{"formula": "tetragonal MgCu2SiTe4", "sg": "I-42m", "xc": "HSE06", "lattice thermal conductivity along a at 300 K by the Boltzmann equation in HSE06 [W/(m K)]": 5.79, "lattice thermal conductivity along b at 300 K by the Boltzmann equation in HSE06 [W/(m K)]": 5.79, "lattice thermal conductivity along c at 300 K by the Boltzmann equation in HSE06 [W/(m K)]": 4.82, "free path beyond which half of the heat is carried at 300 K by the Boltzmann equation in HSE06 [nm]": 115.5, "mean lattice thermal conductivity with one isotope of each element at 300 K by the Boltzmann equation in HSE06 [W/(m K)]": 5.57, "share of the heat-carrying phonons' scattering that is by four-phonon collisions at 300 K by the Boltzmann equation in HSE06 [%]": 17.2}
{"formula": "LiNiVO4", "sg": "P4122", "case": "temperature: 300", "xc": "Boltzmann equation in PET-OMat, on a structure that the potential relaxed and DFT didn't", "remark": "without scattering by spins", "mean lattice thermal conductivity at 300 K by the Boltzmann equation in a learned potential [W/(m K)]": 4.22, "lattice thermal conductivity in its best direction at 300 K by the Boltzmann equation in a learned potential [W/(m K)]": 4.44, "lattice thermal conductivity in its worst direction at 300 K by the Boltzmann equation in a learned potential [W/(m K)]": 4.11, "ratio of the best direction's lattice thermal conductivity to the worst's at 300 K by the Boltzmann equation in a learned potential": 1.08, "mean lattice thermal conductivity with one isotope of each element at 300 K by the Boltzmann equation in a learned potential [W/(m K)]": 4.24, "lattice thermal conductivity along a at 300 K by the Boltzmann equation in a learned potential [W/(m K)]": 4.11}
{"formula": "YGeTe3", "sg": "R-3", "xc": "r2SCAN+rVV10", "formation energy [eV/atom]": -0.9}
{"formula": "cubic Ag3SrO4", "sg": "Pm-3n", "xc": "r2SCAN", "bulk modulus [GPa]": 129}
{"formula": "orthorhombic Zn2BaSb2", "sg": "Pnma", "xc": "r2SCAN", "volume [Å³/atom]": 28}
{"formula": "orthorhombic AlReSc", "sg": "Imma", "case": "(011) surface", "xc": "r2SCAN", "work function [eV]": 3.5}
{"formula": "SrSb", "sg": "P-62m", "xc": "QSGW", "calculated band gap [eV]": 0.8}
{"formula": "tetragonal Al5Ti2Sc", "sg": "P4/mmm", "xc": "PBEsol", "volume [Å³/atom]": 16}
{"formula": "Y12Ni6Cd", "sg": "Im-3", "xc": "r2SCAN", "remark": "the magnetic order is undecided", "net magnetic moment [μB/atom]": 0.1}
{"formula": "rhombohedral RhBa2Li", "sg": "R3m", "xc": "r2SCAN+rVV10", "bulk modulus [GPa]": 17}
{"formula": "rhombohedral Pd4Mo", "sg": "R-3m", "xc": "optB86b-vdW", "density [g/cm³]": 11.58, "energy above competing phases [meV/atom]": 74, "states at Fermi level [per eV per atom]": 1.27}
{"formula": "tetragonal GaZn2NaTe4", "sg": "I-42m", "case": "temperature: 300, bands: hse06, carriers: holes, doping: 19", "xc": "r2SCAN's bands fitted to HSE06's (without spin-orbit coupling)", "band gap of the bands used, in HSE06 [eV]": 1.90}
{"formula": "rhombohedral Fe3MnSi4", "sg": "R3", "case": "(02-21) surface", "xc": "r2SCAN", "surface energy [J/m2]": 2.0}
{"formula": "orthorhombic ScCuSrS3", "sg": "Cmcm", "xc": "r2SCAN", "net magnetic moment [μB/atom]": 0.0}
{"formula": "cubic Be2AuRu", "sg": "Fm-3m", "xc": "r2SCAN+rVV10", "net magnetic moment [μB/atom]": 0.0}
{"formula": "hexagonal Ga3ZnPu2", "sg": "P63/mmc", "xc": "r2SCAN", "ratio of the second-greatest to the greatest of the three principal plasma energies": 1, "share of sunlight that a flat surface absorbs [%]": 39, "transmittance of daylight through a film 10 nm thick [%]": 21, "plasmonic quality −ε1/ε2 at 633 nm": 0.09, "reflectance at 633 nm [%]": 58, "contrast of the reflectance between polarisations at 633 nm [points]": 0}
{"formula": "ZnSe", "sg": "P6222", "xc": "derived from AMSET without the carriers' screening of phonons (r2SCAN's bands fitted to HSE06's, with spin-orbit coupling), and from the phonons' Boltzmann equation (r2SCAN+rVV10)", "peak figure of merit with electrons at 600 K for the lattice scaled from 300 K": 0.085}
{"formula": "rhombohedral CaSb2Te4", "sg": "R-3m", "xc": "r2SCAN", "net magnetic moment [μB/atom]": 0.0}
{"formula": "orthorhombic RhYO3", "sg": "Pnma", "xc": "a photodiode's simulation (drift-diffusion, with HSE06's gap and AMSET on r2SCAN's bands)", "quantum efficiency at 193 nm [%]": 100}
{"formula": "monoclinic Mo7Ta", "sg": "C2/m", "case": "spin-orbit: if heavy", "xc": "the Boltzmann equation for a metal (r2SCAN, scaled by Ziman's formula, with PBEsol's spin-orbit correction)", "phonon-limited resistivity at 77 K by Ziman's formula in r2SCAN, with any correction for spin-orbit coupling [μΩ cm]": 0.59}
{"formula": "γ-Ca2GeO4", "xc": "r2SCAN", "lattice thermal conductivity in its best direction at 300 K by the Boltzmann equation in r2SCAN [W/(m K)]": 8.06}
{"formula": "orthorhombic NbOF3", "sg": "P212121", "xc": "r2SCAN+D4", "bulk modulus [GPa]": 38}
{"formula": "cubic InNiSb", "sg": "F-43m", "xc": "r2SCAN+rVV10", "formation energy [eV/atom]": -0.2}
{"formula": "cubic TaAg3S4", "sg": "P-43m", "xc": "derived from AMSET without the carriers' screening of phonons (r2SCAN's bands fitted to HSE06's, with spin-orbit coupling), and from the phonons' Boltzmann equation (r2SCAN)", "peak figure of merit with electrons at 600 K for the lattice scaled from 300 K": 0.3255}
{"formula": "Zr2Gd2O7 pyrochlore", "xc": "r2SCAN, with HSE06's ε∞", "static dielectric constant": 39, "expt.": "static permittivity = 33 (pyrochlore)"}
{"formula": "Li4NiFe3(PO4)4", "sg": "Pm", "xc": "r2SCAN+U", "lowest optical vibration at Γ [cm⁻¹]": 94}
{"formula": "orthorhombic GaCo2Zr2", "sg": "Immm", "xc": "r2SCAN", "largest atomic moment [μB]": 1.03, "magnetisation [T]": 0.23, "size of the spin polarisation at Fermi level [%]": 24, "lead of parallel spins over the best other order [meV per magnetic atom]": 18}
{"formula": "orthorhombic La3SbSe2", "sg": "Immm", "case": "wavelength: 633, thickness: 10", "xc": "PBEsol", "contrast of the reflectance between polarisations at 633 nm [points]": 2, "mean absorption of a small sphere in water from 400 to 700 nm [μm² per μm³]": 13.5, "mean absorption of a small sphere in water from 700 to 1350 nm [μm² per μm³]": 16.9, "mean ε2 of the transitions between bands from 800 to 2500 nm": 2.7}
{"formula": "cubic ZnLiP", "sg": "F-43m", "xc": "HSEsol", "formation energy [eV/atom]": -0.6}
{"formula": "tetragonal InAgBa2O4", "sg": "P4/mbm", "xc": "HSE06", "calculated band gap [eV]": 2.6}
{"formula": "tetragonal AlAg2BSe4", "sg": "I-4", "case": "temperature: 300, mass of: B, mass: 114.8", "xc": "Boltzmann equation in r2SCAN+rVV10, with B's mass set to 114.8", "share of the lattice thermal conductivity that is tunnelling between modes at 300 K by the Boltzmann equation in r2SCAN, with one element's mass changed [%]": 22.00, "share of the heat-carrying phonons' scattering that is by four-phonon collisions at 300 K by the Boltzmann equation in r2SCAN, with one element's mass changed [%]": 22.0, "free path beyond which half of the heat is carried at 300 K by the Boltzmann equation in r2SCAN, with one element's mass changed [nm]": 3.8, "lattice thermal conductivity along a at 300 K by the Boltzmann equation in r2SCAN, with one element's mass changed [W/(m K)]": 0.76, "lattice thermal conductivity along b at 300 K by the Boltzmann equation in r2SCAN, with one element's mass changed [W/(m K)]": 0.76, "lattice thermal conductivity along c at 300 K by the Boltzmann equation in r2SCAN, with one element's mass changed [W/(m K)]": 0.53}
{"formula": "Zn3Al2", "sg": "R-3m", "case": "(01-12) surface", "xc": "r2SCAN", "work function [eV]": 4.2}